We ran r²SCAN+rVV10 on a Hf atom (bonded to 3 N and 5 C) of intact adsorbed HfCp(NMe2)3 on bare (111)-oriented platinum surface (areal coverage of 0.94 per square nanometer) and found that its bond length Hf-N is 2.19 Å, its shortest bond length Hf-C is 2.59 Å, its longest bond length Hf-C is 2.65 Å and its height above the adsorbate-free surface's top heavy atom is 2.9 Å. When the aqueous cleavage of the Si-O bond of Si(OH)3-OH by water (no further explicit waters, etchant at 1 mol/L, an alternative to the lowest path found, associative path) is calculated with DLPNO-CCSD(T)/CBS//B3LYP-D4 plus ωB97M-V/SMD solvation (remark: this method missed its lab check), the Gibbs energy barrier at 25 °C (largest rise from the reactants or any minimum reached first) is 149.7 kJ/mol.